Calculations on BaGe₂O₅ (barium digermanate) (Cmce) with r2SCAN yield a mean linear thermal expansion (100 K) of 6.1 ppm/K, a mean linear thermal expansion (200 K) of 9.0 ppm/K, a mean linear thermal expansion (300 K) of 10.5 ppm/K, a mean linear thermal expansion (400 K) of 11.2 ppm/K, a mean linear thermal expansion (500 K) of 11.6 ppm/K and a mean linear thermal expansion (700 K) of 12.0 ppm/K.